Computed values

1. Ti3Cr2 in R-3m: PBEsol average DOS within approximately ±0.2 eV of the Fermi level 1.018 states/eV per atom